Compound, Case, Theory, Remark, Result
AlN(10-10) with one NH2 adsorbed at each top-layer Al site and one H at each top-layer N site, "Ga atom (bonded to 3 C, and to N of the surface) of intact adsorbed GaMe3, coverage 1.08 per nm²", r2SCAN+rVV10, -, minimum Ga–C bond length 1.98 angstrom; longest Ga–C bond length 2.00 angstrom; Ga–N bond length to the surface 2.14 angstrom; z − z(top heavy atom of the adsorbate-free surface) 1.9 angstrom
uncovered (111) face of rhodium, "Ga atom (in a molecule with no bond to the surface; bonded to 3 C) of intact adsorbed GaEt3, coverage 1.01 per nm²", r2SCAN+rVV10, "at best metastable, as a reacted form is lower", minimum Ga–C bond length 1.96 angstrom; longest Ga–C bond length 1.98 angstrom; z − z(top heavy atom of the adsorbate-free surface) 3.9 angstrom